formula	symmetry	experiment	theory	result
Y$_{4}$NiPd$_{3}$	Pm	-	DFT (r2SCAN)	plasma energy ħω_p 3.63 eV; r.m.s. Fermi speed 3.98 ×10⁵ m/s; ρλ 15.7 ×10⁻¹⁶ Ω m²; ω$_{p}$,min 2.98 eV; maximum plasma frequency 4.12 eV; resistivity–mean free path product along the best axis 12.6 ×10⁻¹⁶ Ω m²
Sr$_{2}$Pt$_{2}$Ag	C2/c	-	DFT (r2SCAN)	optical reflectivity R at 450 nm 43 %; optical reflectivity R at 550 nm 44 %; optical reflectivity R at 633 nm 43 %; optical reflectivity R at 650 nm 44 %
CsLa(SO4)2	P21/c	-	DFT (r2SCAN)	average Bader volume of Cs 35.3 Å3; average Bader volume of La 18.0 Å3; average Bader volume of S 3.4 Å3; average Bader volume of O 15.8 Å3
HfMn$_{12}$	C2	-	DFT (r2SCAN)	ΔH$_{f}$ 0.03 eV/atom
Sr$_{2}$Ir$_{2}$Zn$_{3}$Ga	Cm	-	DFT (r2SCAN)	unscreened free-carrier plasma energy ħω_p 3.70 eV; lowest unscreened intraband plasma energy over electric-field directions 2.35 eV; energy of the lowest plasmon mode 11.69 eV; plasmonic figure of merit −ε′/ε″ at 633 nm 0.39; solar absorptance of an opaque sample 41 %; daylight transmission at 10 nm thickness 28 %
Pu$_{2}$Te$_{4}$O$_{11}$Cl$_{2}$	P$\bar{1}$	-	r2SCAN+U	number of electrons in occupied 6d states per Pu atom 1.4; band center ε_6d − E$_{VBM}$ of occupied Pu states -3.31 eV; number of electrons in occupied 5f states per Pu atom 4.7; band center ε_5f − E$_{VBM}$ of occupied Pu states -1.30 eV; number of electrons in occupied 5s states per Te atom 1.4; band center ε_5s − E$_{VBM}$ of occupied Te states -8.22 eV
UOS	P4/nmm	-	DFT (r2SCAN)	number of electrons in occupied 3p states per S atom 4.5; DOS-weighted average of E − E$_{F}$ over occupied S 3p states -3.11 eV
SrRh$_{2}$Zn$_{2}$	I4/mmm	-	DFT (r2SCAN)	ΔH$_{f}$ -0.35 eV/atom
Y2CoRu3	R-3m	-	DFT (r2SCAN)	ρλ along the worst axis 27.9 ×10⁻¹⁶ Ω m²; transport spin polarization 3 %
V$_{2}$Ni$_{13}$	P$\bar{1}$	-	DFT (r2SCAN)	average Bader volume of V 9.0 Å3; average Bader volume of Ni 10.9 Å3
UN	R$\bar{3}$m	UN (Fm-3m): ordered moment = 0.75 μB (for U)	DFT (r2SCAN)	largest spin magnetic moment in an atom-centered sphere 1.55 Bohr magnetons
La8CoNi2	C2/m	-	DFT (r2SCAN)	ΔH$_{f}$ -0.10 eV/atom
Ca$_{2}$Ag$_{3}$Sn	Fmmm	-	DFT (r2SCAN)	number of electrons in occupied 4d states per Ag atom 9.9; DOS-weighted average of E − E$_{F}$ over occupied Ag 4d states -4.86 eV; number of electrons in occupied 5s states per Sn atom 1.7; DOS-weighted average of E − E$_{F}$ over occupied Sn 5s states -7.30 eV; number of electrons in occupied 5p states per Sn atom 3.8; DOS-weighted average of E − E$_{F}$ over occupied Sn 5p states -2.05 eV
C$_{28}$H$_{18}$Br$_{4}$CuF$_{2}$N$_{2}$O$_{2}$	C2	-	r2SCAN+rVV10 shifted to the HSE06 gap	refractive index n (λ → ∞) 1.83; optical dielectric constant 3.36; n at 589 nm 1.89; zero-frequency electronic birefringence Δn(0) 0.302; birefringence value (Δn) at λ = 589 nm 0.353; ν$_{d}$ 17
Rh$_{4}$B$_{3}$	R$\bar{3}$m	-	DFT (r2SCAN)	average Bader volume of Rh 14.2 Å3; average Bader volume of B 6.5 Å3
Cs$_{2}$Ce$_{2}$Se$_{5}$	Cmce	-	r2SCAN+rVV10	volume 31.2 Å³/atom
Y$_{2}$Pa$_{2}$Se$_{7}$	Imm2	-	DFT (r2SCAN)	largest spin magnetic moment in an atom-centered sphere 0.87 Bohr magnetons; relative energy of the lowest-lying non-altermagnetic spin structure (lowest altermagnet taken as zero) -2.0 meV per magnetic atom
Mg2Ni3Sn	P63/mmc	-	DFT (r2SCAN)	11 component of the elastic stiffness tensor in Voigt notation 197 GPa; 12 component of the elastic stiffness tensor in Voigt notation 69.1 GPa; 13 component of the elastic stiffness tensor in Voigt notation 75.4 GPa; 33 component of the elastic stiffness tensor in Voigt notation 230 GPa; 44 component of the elastic stiffness tensor in Voigt notation 38.0 GPa
Li2Ga3SbO8	R-3m	-	DFT (r2SCAN)	EFG V$_{zz}$ (Li) -0.038 ×10²¹ V/m²; Li-site field-gradient asymmetry parameter 0.00; magnitude of the Li quadrupole coupling constant 0.037 MHz; frequency of the uppermost Li NQR line 0.019 MHz; EFG V$_{zz}$ (Ga) -6.06 ×10²¹ V/m²; Ga-site field-gradient asymmetry parameter 0.59
Mg$_{6}$AuSn	P4/mmm	-	DFT (r2SCAN)	interband ε$_{2}$ at 0.5 eV 106; interband ε$_{2}$ at 0.75 eV 40; interband ε$_{2}$ at 1 eV 27; interband ε$_{2}$ at 1.25 eV 38; interband ε$_{2}$ at 1.5 eV 34; interband ε$_{2}$ at 2 eV 20
Ca$_{3}$VN$_{3}$	Cmcm	-	GW (G0W0 from r2SCAN)	calculated band-gap energy 1.67 eV
Y$_{2}$TiNi$_{3}$Ge$_{4}$	P$\bar{4}$m2	-	DFT (r2SCAN)	partial DOS of Y 4d states at E$_{F}$ per eV and Y atom 0.35; partial DOS of Ti 3d states at E$_{F}$ per eV and Ti atom 1.13; partial DOS of Ni 3d states at E$_{F}$ per eV and Ni atom 0.44; partial DOS of Ge 4s states at E$_{F}$ per eV and Ge atom 0.019; partial DOS of Ge 4p states at E$_{F}$ per eV and Ge atom 0.21
Na2LiGaI4	P2/m	-	r2SCAN+rVV10	average Bader volume of Na 10.2 Å3; average Bader volume of Li 4.6 Å3; average Bader volume of Ga 23.3 Å3; average Bader volume of I 52.1 Å3
Ba$_{2}$Au$_{3}$Zn$_{4}$In	P$\bar{4}$m2	-	DFT (r2SCAN)	number of electrons in occupied 5p states per Ba atom 6.0; DOS-weighted average of E − E$_{F}$ over occupied Ba 5p states -13.77 eV; number of electrons in occupied 5d states per Au atom 9.8; DOS-weighted average of E − E$_{F}$ over occupied Au 5d states -4.74 eV; number of electrons in occupied 3d states per Zn atom 10; DOS-weighted average of E − E$_{F}$ over occupied Zn 3d states -7.50 eV
MgCu$_{5}$	Cmmm	-	DFT (r2SCAN)	width of the hyperbolic frequency range 0.00 eV; interband ε$_{2}$ averaged over 800–2500 nm 12
Eu3SbO7	Cmcm	-	DFT (r2SCAN)	VB effective density of states at 300 K 5.7e+19 cm^-3; energy separation to the next valence band of the same spin 0.15 eV; ΔE to VB top of opposite spin 1.00 eV
NaICl$_{3}$	C2/m	-	r2SCAN+rVV10	energy spacing of the two uppermost valence bands 0.11 eV
BaZrZn$_{4}$	P6/mmm	-	DFT (r2SCAN)	L* (CIELAB colour) 78; colour parameter a* -2; colour coordinate b* 2; C* 3
Mg$_{4}$Ga$_{2}$Sn$_{3}$	P$\bar{1}$	-	DFT (r2SCAN)	optical reflectivity R at 450 nm 72 %; optical reflectivity R at 550 nm 70 %; optical reflectivity R at 633 nm 69 %; optical reflectivity R at 650 nm 69 %
KAtBr2	R-3m	-	r2SCAN+rVV10	electron effective mass 0.64 mₑ
Cs$_{3}$LiCu$_{2}$Br$_{8}$	P$\bar{3}$m1	-	r2SCAN+rVV10	ΔH$_{f}$ -1.28 eV/atom
C$_{15}$H$_{10}$BF$_{2}$NO	P$\bar{1}$	-	r2SCAN+rVV10	number of electrons in occupied 2p states per C atom 2.8; band center ε_2p − E$_{VBM}$ of occupied C states -5.05 eV; number of electrons in occupied 1s states per H atom 0.7; band center ε_1s − E$_{VBM}$ of occupied H states -5.98 eV; number of electrons in occupied 2p states per B atom 1.0; band center ε_2p − E$_{VBM}$ of occupied B states -7.27 eV